Calculated properties

At the rev-vdW-DF2 level, an ordered monolayer of the amine C18H39N (R-NH2 → RNH2*, R = octadecyl) on bare RuAl(110) (3.99 molecules per nm², 1 per cell) (remark: this kind of calculation missed its lab check; r2SCAN+rVV10's magnetism here may be an artefact; such tilts were far too large) shows a chain tilt angle from the surface normal of 48 degrees. At the rev-vdW-DF2 level, an ordered monolayer of the thiol C11H22S (R-SH → RS* + H*, R = undec-10-enyl, H* on a surface anion) on pristine (110) surface of rutile SnO2 (2.33 molecules/nm², 1 per cell) (remark: this kind of calculation missed its lab check; sensitive to the slab's thickness; such tilts were far too large) shows a chain tilt angle from the surface normal of 67 degrees. At the rev-vdW-DF2 level, an ordered monolayer of the phosphonic acid C10H6F17O3P (R-PO(OH)2 → RPO3H* + ½ H2, R = 1H,1H,2H,2H-perfluorodecyl) on bare Pd(111) (3.81 molecules per nm², 1 per cell) (remark: this kind of calculation missed its lab check; r2SCAN+rVV10's magnetism here may be an artefact; such tilts were far too large) shows a chain tilt angle from the surface normal of 29 degrees. According to rev-vdW-DF2, an ordered monolayer of the alcohol C8H18O (R-OH → RO* + ½ H2, R = octyl) on clean Au(111) (4.58 molecules/nm², 1 per cell) (remark: this kind of calculation missed its lab check; such tilts were far too large; without the herringbone reconstruction) has a chain tilt angle from the surface normal of 39 degrees. According to rev-vdW-DF2, an ordered monolayer of the thiol C11H22S (R-SH → RS* + ½ H2, R = undec-10-enyl) on bare Rh(111) (5.36 molecules per nm², 1 per cell) (remark: this kind of calculation missed its lab check; such tilts were far too large) has a chain tilt angle from the surface normal of 1 degrees. At the rev-vdW-DF2 level, an ordered monolayer of the phosphonic acid C6H7O3P (R-PO(OH)2 → RPO3H* + H*, R = phenyl, H* on a surface anion) on unmodified ZrO2(001) in the monoclinic phase (3.73 molecules/nm², 1 per cell) (remark: this kind of calculation missed its lab check; such tilts were far too large; includes a rearrangement of the surface) shows a chain tilt angle from the surface normal of 39 degrees. According to rev-vdW-DF2, an ordered monolayer of the thiol C12H26S (R-SH → RS* + H*, R = dodecyl, H* on a surface anion) on bare tetragonal SrTiO3(001), TiO2-ended (3.3 molecules/nm², 1 per cell) (remark: this kind of calculation missed its lab check; such tilts were far too large) has a chain tilt angle from the surface normal of 53 degrees.